DFT results

compound	symmetry	system	expt.	theory	remark	result
sodium iodide (NaI)	P63/mmc, hexagonal	-	-	PBE+D3(BJ)	-	energy relative to the rocksalt structure 84.42 meV/atom
6R-calcium disilicide	R-3m, rhombohedral	-	formation enthalpy = -151 kJ/mol	r²SCAN+D4	doubtful: it includes the strain energy of another functional's geometry	formation energy -0.42 eV/atom
Cu2CN2	I4/mmm, tetragonal	-0.75% (100) biaxial strain	-	DFT (PBEsol)	-	energy relative to the unstrained cell 0.828 meV/atom; mean in-plane stress, positive in tension -1.382 GPa
MnS	R-3m	-	MnS (Fm-3m): density = 3990 kg/m³ (298 K)	DFT (PBE)	-	lattice constant a 3.640 Å; lattice constant c 8.829 Å; density 4.278 g/cm³; mean distance to the nearest neighbour 2.565 Å; shortest distance from Mn to its first shell of neighbours 2.565 Å; longest distance from Mn to its first shell of neighbours 2.565 Å